DFT results

Crystal	Symmetry	System	Method	Remark	Result
rutile TiO2 with 2 Al for Ti and 1 O vacancy in 16 formula units	-	lowest arrangement found, (110) film at +1% biaxial strain, space group Cm, the ideal rutile cell's axes a ≤ b, single domain at 0 K and fixed strain	LDA	the same calculation in r2SCAN+rVV10 missed its lab check; the rutile cell can't hold a distortion that may lower it; for one orientation of the dopants; the cell is polar, so this may be a frozen ferroelectric's response; undoped rutile TiO2 comes out much too soft	large-signal out-of-plane permittivity over ±1 MV/cm 63.3; induced OOP polarization at 1 MV/cm (dielectrically stiffer sense) 5.49 μC cm⁻²; stored energy density at an out-of-plane field of 1 MV/cm in the stiffer direction 2.70 J/cm³
a-Si3N4 with 4.3 NH2/nm² and 4.3 NH/nm²	-	reaction NH2* + HexSH → C6H13S* + NH3 (HexSH = hexanethiol), surface cell area 1.16 nm², p = 10 Pa	transition-state theory on rev-vdW-DF2//r²SCAN+rVV10	this method missed its lab check on sticking probabilities; a higher saddle may lie on the way; its edge-sharing tetrahedra may be unusually reactive; one patch of a glass that a learned potential made; the slab has a lower form	Arrhenius activation energy referenced to the adsorbed state at 250 °C 0.99 eV; log k (base 10, k in s⁻¹) for the surface reaction from the adsorbed state at 250 °C 2.0; base-10 logarithm of the reverse rate coefficient in s⁻¹ at 250 °C 10.6; log10 of the reaction probability per surface collision at 250 °C -9.1
zinc-blende Si0.5Ge0.5	-	P-on-Ge substitution next to F at an interstitial site, ordered alloy, lowest-energy configuration for each charge state	DD-r²SCAN	not checked against measurements	lowest eigenvalue of the elastic dipole tensor in charge state 0 (positive for lattice expansion) 1.4 eV; middle principal value of the elastic dipole tensor Pij at q = 0 (positive = expands the crystal) 1.4 eV; maximum eigenvalue of the elastic dipole tensor Pij for q = 0 (positive = expansive) 1.7 eV
amorphous oxide with a metal composition of In:Ga:Zn = 4:1:1	-	Zn atom (bonded to 4 O; 3.24 Å from the defect) at an O vacancy holding two H (charge +2; as one H on metal and a hydroxyl; the missing O was bonded to 2 In, 1 Ga and 1 Zn; nearest metals In at 1.6 Å, Ga at 2.4 Å, In at 2.5 Å, Zn at 2.8 Å and In at 3.7 Å)	r2SCAN	such values missed their lab check; a learned potential made the glass	⁶⁷Zn C_Q 33.6 MHz; electric-field-gradient (EFG) asymmetry η 0.36
loss of one H atom from adsorbed CH2CNHC to the Co(0001) surface, leaving CH2CNC* and H*	-	-	r²SCAN+rVV10//rev-vdW-DF2	the same calculation in rev-vdW-DF2 missed its lab check	activation barrier relative to the adsorbed reactant 1.22 eV
amorphous Al2O3 film surface with an areal OH density of 7.2/nm²	-	acetylacetone (enol) adsorbed, 1.11 nm² periodic slab model	transition-state theory on rev-vdW-DF2//r²SCAN+rVV10	not checked against measurements; one patch of a glass that a learned potential made; the slab has a lower form	Arrhenius activation energy for molecular desorption (250 °C) 1.16 eV; lg(k_des/s⁻¹), molecular desorption, T = 150 °C 5.0; lg(k_des/s⁻¹), molecular desorption, T = 250 °C 7.7; lg(k_des/s⁻¹), molecular desorption, T = 350 °C 9.5; lg(k_des/s⁻¹), molecular desorption, T = 450 °C 10.7
EtOH adsorbed on bare bixbyite Y2O3(111)	-	associative (non-dissociative) adsorption at 0.52 nm⁻²	r²SCAN+rVV10	at best metastable, as a reacted form is lower in r2SCAN+rVV10	shortest O_ads–Y_surf bond distance 2.44 Å; shortest H_ads–Y_surf bond distance 2.36 Å; shortest hydrogen-to-acceptor distance, O-H···O, with the H from the adsorbate 1.53 Å; maximum adsorption-induced O–H bond length change 0.086 Å
Si(100)-(2×1), with one Cl on each dimer atom	-	C atom (in C4H10Ga; bonded to 2 H, C and Ga; one of 2 alike) of reacted GaEt3 (split into C4H10ClGa (with Cl from the slab, with no bond to the surface) and C2H5 (on Si)), coverage 0.85 per nm²	r²SCAN ΔSCF on r²SCAN+rVV10 geometries	not checked against measurements; other products may be lower	core-level C 1s binding-energy shift (relative to C bonded to 2 H, C and Ga in gaseous GaEt3) -0.65 eV; initial-state part of the C 1s shift (relative to C bonded to 2 H, C and Ga in gaseous GaEt3) 0.54 eV; final-state (screening) part of the C 1s shift (relative to C bonded to 2 H, C and Ga in gaseous GaEt3) -1.19 eV
Al(C2H5)2Cl on the Al-terminated (110) surface of Al3Ti	-	-	detailed balance with unit sticking on rev-vdW-DF2	this method missed its lab check on binding energies; some starts fell apart, so it may be short-lived	log10 k_des(200 °C) in s⁻¹ 4.7; log10 k_des(300 °C) in s⁻¹ 6.9; log10 k_des(400 °C) in s⁻¹ 8.4
one S atom filling a monovacancy 0.7 Å beneath the Ru(10-10) surface	-	off-site relaxation of S	rev-vdW-DF2	this method missed its lab check on pure metals	energy to replace one ruthenium atom with sulfur, using gaseous H2S minus H2 as the source and solid ruthenium as the sink -1.30 eV; segregation energy E_seg with respect to the same type of site at a depth of 4.6 Å (negative if this site is favoured) -3.17 eV
hydroxylated m-ZrO2(-111) slab carrying 4.5 bridging OH per nm²	-	reaction [C4H9S]* + Ru(EtCp)2 → EtCp* + [C4H9S]Ru(EtCp) (Ru(EtCp)2 = bis(ethylcyclopentadienyl)ruthenium) at a full inhibitor layer of butanethiol (bound by BuSH + OH* → C4H9S* + H2O; 3.0 per nm²), 1.33 nm² periodic slab model	optB88-vdW//r²SCAN+rVV10	not checked against measurements	E(separated products) − E(separated reactants) 2.99 eV
Y-Pd-Sn compound YPd2Sn	Fm-3m	r2SCAN lattice parameters and atomic positions	HSE06 + Boltzmann transport with a constant mean free path	the same calculation in r2SCAN missed its lab check; the lattice has imaginary phonons at 295 K in one or more functionals	Hall carrier density at 295 K from the absolute value of the average Hall coefficient 1.75 ×10²² cm⁻³; 295 K Hall mobility per nm of MFP 2.52 cm² V⁻¹ s⁻¹
reaction Al(C2H5)2(Cp)* → Al(C2H5)2* + (Cp)* on Al-terminated Al3Ta(110)	-	-	harmonic transition-state theory on optB88-vdW//rev-vdW-DF2	the same calculation in rev-vdW-DF2 missed its lab check on barriers	log₁₀ of the forward rate constant kf (s⁻¹) at 200 °C 11.1; log₁₀ of the forward rate constant kf (s⁻¹) at 300 °C 11.4; log₁₀ of the forward rate constant kf (s⁻¹) at 400 °C 11.7; log10 of the backward rate constant in site⁻¹ s⁻¹ at 300 °C and unit coverages 5.5; log10 of the probability of reaction per surface impingement from the gas at 300 °C 0.0
the aqueous equilibrium [Au(H2O)2]⁺ + S2O3²⁻ ⇌ [Au(S2O3)(H2O)]⁻ + H2O	-	ligand, in any protonation state: thiosulfate	ωB97M-V/C-PCM//B3LYP-D4 with no outer waters	the same calculation in ωB97M-V/SMD missed its lab check	log10 of the stability constant at 25 °C 26.9
amorphous oxide with a metal composition of In:Ga:Zn = 2:2:1	-	In atom (neighbours O at 2.17, 2.19, 2.22, 2.24, 2.24 and 2.25 Å; nearest metal Ga at 2.93 Å; 2.3 Å from the defect) at interstitial H (charge +1; as a hydroxyl; nearest metals In at 2.3 Å, Ga at 2.6 Å, In at 2.6 Å, In at 2.7 Å and Ga at 2.9 Å)	LAK ΔSCF on r²SCAN geometries	not checked against measurements; a learned potential made the glass; without the cell's charged background, about 0.2 eV higher per unit of positive charge	In 3d binding energy relative to the average for indium in the defect-free film 0.41 eV
shandite-type Ni3Sn2S2	R-3m	r2SCAN lattice parameters and atomic positions	PBEsol + Boltzmann transport with a constant mean free path	the same calculation in r2SCAN missed its lab check	Hall carrier density at 295 K from the absolute value of the average Hall coefficient 1.88 ×10²² cm⁻³; 295 K Hall mobility per nm of MFP 1.59 cm² V⁻¹ s⁻¹
gas-phase ion-pair formation e⁻ + GeMe3(SMe) → GeMe3⁺ + SMe⁻ + e⁻	-	-	ωB97M-V//ωB97X-D3(BJ)	not checked against measurements	0 K thermochemical threshold energy 7.81 eV
Mg and Sn co-doped wurtzite AlN (4.17% and 4.17% of cation sites, respectively)	-	cell and ions relaxed to zero stress, single Al44Mg2Sn2N48 SQS cell	r²SCAN+rVV10	this method missed its lab check	thickness-mode electromechanical coupling coefficient kt² 7.2 %
solid Ta(NMe2)4Cl	-	molecular crystal, space group P21/c, 4 formula units per primitive cell	r²SCAN-D4//rev-vdW-DF2	the same calculation in rev-vdW-DF2 missed its lab check on differences between like compounds	static energy of sublimation ΔE_sub, phonons and molecular vibrations excluded 91.6 kJ/mol; heat of sublimation at 298 K (approximated as static energy − 2RT) 86.6 kJ/mol; D4 dispersion contribution to the static sublimation energy 55.1 kJ/mol
baddeleyite-type hafnium dioxide	-	Ta at an interstitial site, spin magnetic moments of 1 and 0 μB in charge states +4 and +3, respectively	r2SCAN	the spin is unsure	total mass-weighted distortion ΔQ (+4/+3) 1.85 amu^½ Å; maximum atomic displacement between charge states +4 and +3 0.10 Å
an intermediate of the gas-phase oxidative addition Ru(CH2CHCHCH2)(CO)2 + H2 → RuH2(CH2CHCHCH2)(CO)2	-	singlet, with both the old and the new bonds	ωB97X-D3(BJ)	-	ΔS with respect to the free reactants at 298 K and 1 bar -123.6 J/(mol K); net Hirshfeld charge on the first reactant moiety -0.02 e
zinc(II) oxide	-	Ca-on-Zn substitution, neutral defects, 1 × 10²⁰ cm⁻³, directionally averaged	r²SCAN + T-matrix and Boltzmann transport	this method missed its lab check	lattice thermal conductivity reduction at 300 K 22 %; added lattice thermal resistivity Δ(1/κL) at 300 K 5.7 m K/kW
LiIrSn4	I4/mcm	r2SCAN structure	HSE06	-	G/A (ballistic) across (001) 0.273 ×10¹⁵ S/m²; G/A (ballistic) across (100) 0.116 ×10¹⁵ S/m²; G/A (ballistic) across (110) 0.123 ×10¹⁵ S/m²; G/A (ballistic) across (101) 0.185 ×10¹⁵ S/m²; G/A (ballistic) across (111) 0.166 ×10¹⁵ S/m²
polar dissociation of an isolated GeH3Br molecule to GeH3⁺ and Br⁻ by electron impact	-	-	ωB97M-V//ωB97X-D3(BJ)	not checked against measurements	0 K thermochemical threshold energy 8.09 eV